Formula; Space group; System; Functional; Remark; Result
ScInN2; P4/mmm, tetragonal; -; GGA-PBEsol; doubtful; harmonic mean of the directional hole effective masses 0.527 m₀
SnSiO4; P2, monoclinic; (010) in-plane biaxial strain of +2.4%; GGA-PBEsol; -; "harmonic mean of the directional hole effective masses 4.808 m₀; strain energy 4.182 meV atom⁻¹; half-trace of the in-plane stress tensor (compression negative) 1.899 GPa"
Sn3SSe5; -; free-standing 2D crystal, isotropic in-plane strain of +2%; GGA-PBEsol; -; "harmonic mean of the directional hole effective masses 0.394 m₀; strain energy 8.131 meV atom⁻¹; average in-plane stress (tensile positive) 1.496 N/m"
Cd3SeTe2; P3m1, trigonal; -0.5% strain applied along the [1-100] axis; GGA-PBE; doubtful: the gap is so narrow that the bands may be inverted; harmonic mean of the directional hole effective masses 0.096 m₀
SrAl2HfO6; R32; on the lattice of BaAl2HfO6; GGA-PBEsol; doubtful; harmonic mean of the directional hole effective masses 1.939 m₀
ScTaO4 (scandium tantalate); Cmc21, orthorhombic; -; DFT-LDA; doubtful; harmonic mean of the directional hole effective masses 1.960 m₀
Mg2Zn2STe3; Pm, monoclinic; -; GGA-PBEsol; -; harmonic mean of the directional hole effective masses 0.297 m₀
Ge5SnN8; I-4, tetragonal; -; GGA-PBEsol; doubtful; harmonic mean of the directional hole effective masses 1.536 m₀
InCu7O4; C2/m, monoclinic; -; optB88-vdW; -; harmonic mean of the directional hole effective masses 1.339 m₀
MgGeO2; P4mm; -; DFT-LDA; doubtful; harmonic mean of the directional hole effective masses 2.104 m₀
CuLi2F3; Immm, orthorhombic; pressure: 4.5 GPa; GGA-PBEsol; -; harmonic mean of the directional hole effective masses 2.409 m₀
Na2TaNbO6; P4/m, tetragonal; (001) in-plane biaxial strain of +2%; GGA-PBE; doubtful; harmonic mean of the directional hole effective masses 1.694 m₀